DFT results

According to optB88-vdW//rev-vdW-DF2, the reaction Ru(dmbd)(CO)3* → Ru(CH3C(CH)C(CH2)CH3)(CO)3* + H* on Ru(0001) precovered with 7.5 NH per nm² (1.59 nm² cell, dmbd: 2,3-dimethylbutadiene) (remark: the same calculation in rev-vdW-DF2 missed its lab check on clean surfaces' barriers; it binds differently on the clean surface) has an ETS(covered) − ETS(clean), both relative to the gas phase of 1.52 eV.
At the DFT-HSE06 level, single Mo adatom on a freestanding 1T-PtS2 monolayer (remark: the same atoms are lower as another defect; not checked against measurements) shows a binding energy of the free neutral atom to the sheet (positive if bound) of 2.44 eV.
According to r²SCAN ΔSCF on r²SCAN+rVV10 geometries, a Cl atom (in Cl3Si; bonded to Si, and to Ti of the surface; one of 2 alike) of reacted SiCl4 (split into Cl3Si (on Si and Ti) and Cl (on Ti)) on bare, unpassivated (001) surface of the C54 polymorph of TiSi2 (coverage 0.64 per nm²) (remark: not checked against measurements; the thin slab distorts; the surface is metastable, as it has a lower form; other products may be lower) has a chemical shift of the chlorine 2p3/2 binding energy relative to chlorine bonded to silicon in SiCl4 vapour, corrected by adding the work function of the adsorbate-free surface of -2.76 eV, a ΔBE_initial(Cl 2p3/2) vs. Cl bonded to Si in SiCl4(g), with Φ of the adsorbate-free surface added of -0.05 eV and a screening term in ΔEB(Cl 2p3/2) relative to Si-bound Cl in SiCl4(g), with the adsorbate-free work function φ added to the Fermi-referenced EB of -2.71 eV.
According to rev-vdW-DF2//r²SCAN+rVV10, the reaction HBr(g) → Br(surface) + 1/2 H2(g) on initially bare Si0.5Ge0.5(100), with buckled dimers (p(2×2)), after adsorbing 3.3 Br per nm² (1.23 nm² cell) (remark: r2SCAN+rVV10 missed its lab check on metals; one random arrangement of the alloy) has a mean reaction energy between zero coverage and this coverage of -1.60 eV.
According to rev-vdW-DF2, the dissociation of adsorbed SiF2 into adsorbed SiF and F on Ir(211) (remark: this method missed its lab check) has an Ea from the adsorbed reactant of 0.81 eV and an ETS relative to the gas-phase reactant of -2.55 eV.
At the r²SCAN-D4/SMD//B3LYP-D4 level, the breaking of the Si-N bond in a cluster model of SiBN, Si(OH)3-NHBH2, on reaction with H3PO4 in the aqueous phase (3 further explicit waters, etchant at 1 mol/L, direct path with no adduct) (remark: this method missed its lab check; ωB97M-V's Si-N barriers are far below those from measured etch rates) shows a maximum Gibbs energy rise from the reactants or any minimum to a later transition state at 25 °C of 96.5 kJ mol⁻¹ and a log10 of the Eyring rate constant per bond (s⁻¹) at 25 °C and 1 M etchant of -4.1.
At the LAK on r²SCAN geometries level, a Zn atom (neighbours O at 1.94, 1.99, 2.02 and 2.02 Å; nearest metal Zn at 2.89 Å; 4.64 Å from the defect) at an O vacancy (charge +1; the missing O was bonded to 2 Ga and 1 Zn; nearest metals Ga at 1.5 Å, Zn at 2.3 Å, Ga at 2.4 Å, Ga at 3.0 Å and Ga at 3.1 Å) in amorphous Ga-Zn oxide (Ga:Zn = 2:1) (remark: a learned potential made the glass; this form is never the stable one in HSE06) shows a s-like net spin within the atom's PAW radius of 0.003 electrons, a spin-up minus spin-down p occupancy of the atom's PAW sphere of 0.002 electrons and a spin-up minus spin-down d occupation in the atom's PAW sphere of 0.002 electrons.
According to rev-vdW-DF2//r²SCAN+rVV10, MoO2Cl2 adsorbed on clean Co(0001) surface (0.84 nm² cell) (remark: this method missed its lab check on desorption) has a molecular adsorption energy (negative if bound) of -2.22 eV.
At the optB88-vdW//rev-vdW-DF2 level, B6C (Cmcm, no. 63) (remark: not checked against measurements) shows an E_form of -0.06 eV atom⁻¹.
At the ωB97X-D3(BJ) level, gaseous Sc(OMe)3⁺ (doublet, cation of: trimethoxoscandium) shows a zero-point vibrational energy of 3.319 eV.
At the DFT-r2SCAN level, a self-supporting film (orientation (100), thickness 1.71 nm) of rhodium metal (Rh) (Fm-3m, no. 225) (9 atomic layers, 300 K, current along [001]) (remark: not checked against measurements) shows a conductance per unit width in the ballistic limit (Fermi energy shifted by -0.2 eV) of 41.9 G₀/nm, a conductance per unit width in the ballistic limit (Fermi energy shifted by -0.1 eV) of 39.8 G₀/nm, a conductance per unit width in the ballistic limit (Fermi energy shifted by +0.1 eV) of 42.7 G₀/nm and a conductance per unit width in the ballistic limit (Fermi energy shifted by +0.2 eV) of 42.4 G₀/nm.
According to harmonic transition-state theory on rev-vdW-DF2, the reaction H2O* + O* → 2 OH* on Si-terminated IrSi(011) (axes b < a < c) (remark: this method missed its lab check on barriers) has a log10 of the forward rate constant in s⁻¹ at 200 °C, per site at unit coverages of 13.0, a log10 of the forward rate constant in s⁻¹ at 300 °C, per site at unit coverages of 13.1, a log10 of the forward rate constant in s⁻¹ at 400 °C, per site at unit coverages of 13.1 and a log10(k_rev/s⁻¹) at 300 °C, per site at unit coverages of -4.3.
According to r²SCAN ΔSCF on r²SCAN+rVV10 geometries, a surface Al atom (bonded to 3 N, and to F of the adsorbate; 2.0 Å below the adsorbate-free surface's top heavy atom) beside reacted F2 (split into HF (with H from the slab, with no bond to the surface) and F (on Al)) on (3NH2 + NH3)/AlN(0001) with one adsorbate on each top-layer Al (coverage 1.00 per nm²) (remark: its lab check passed, but had no case like this; the slab has an unscreened polarization field; the slab's own field lowers the top's lines by roughly 0.55 eV against the substrate's; other products may be lower) has an Al 2p3/2 binding energy shift relative to the substrate peak of 0.13 eV and an initial-state contribution to the Al 2p3/2 core-level shift relative to the substrate peak of -0.15 eV.
At the PBE0-D3(BJ)//ωB97X-D3(BJ) level, the gas-phase dissociative ionization e⁻ + SiH2Cl → SiH2 + Cl⁺ + 2 e⁻ (remark: not checked against measurements) shows a thermochemical threshold Eth(0 K) of 16.86 eV.
According to RPBE//r²SCAN+rVV10, the reaction HBr(g) → HBr(surface, split or whole) on initially bare rutile TiO2(110), after adsorbing 7.8 HBr per nm² (1.15 nm² cell) (remark: not checked against measurements; sensitive to the slab's thickness) has a mean reaction energy between zero coverage and this coverage of -0.16 eV and a ΔEr averaged over the coverage interval starting at 5.2 nm⁻² and ending at this coverage of -0.31 eV.
According to r²SCAN+rVV10, the etch step *MoOF + *F → MoOF2(g) (the Mo is an adatom, and takes F from the terrace) on Mo(110) with 8.0 F per nm² on its terrace (1.12 nm² cell) (remark: other bonds change too) has a qTS(F) of the reacting atom (Bader) of -0.72 e.